Compound	Space group	Theory	Remark	Mass density [g/cm3]
Fe8As	I4/mmm	r2SCAN	elastically unstable	7.91
Cs2K3CuAs2	P63/mmc	r2SCAN+rVV10	elastically unstable	3.44
ScCo2	Fd-3m, no. 227	r2SCAN	elastically unstable	6.60
Nd3CoGaS7	P63, no. 173	r2SCAN	-	4.95
Mn3Ni9Ga3Al	Pm-3m, no. 221	r2SCAN	elastically unstable	8.19
HgSn2Bi2	P4/mbm	r2SCAN+rVV10	-	9.52
La3N2	R-3m, no. 166	r2SCAN+rVV10	elastically unstable	6.49
Sc4RhZn	F-43m, no. 216	r2SCAN	-	4.78